Computed values

According to AM05, a sheet of CrCl3 has an in-plane ⟨Y2D⟩ of 34.87 N/m and a highest spin magnetic moment among all atomic sites of 2.950 Bohr magnetons.